Calculated properties

Compound & Symmetry & Case & Functional & Result \\
\hline
BaSrZr$_2$O$_6$ & Amm2 & +2.4% (100) biaxial strain, out-of-plane dimension fixed & PBE & mean electron effective mass 0.68 electron masses \\
YScInN3 & I4mm & +2% biaxial strain in the (100) plane & GW (G₀W₀@PBEsol) & computed smallest direct gap 1.326 eV \\
MgSnGe$_2$Sb$_4$ & Cm & - & r2SCAN+rVV10 & density of states within about 0.2 eV of the Fermi level 0.375 states/eV per atom \\
NaLiTaNbO$_6$ & R3 & -0.75% biaxial strain parallel to (0001) & vdW-DF-cx & volume 11.3 Å³ per atom \\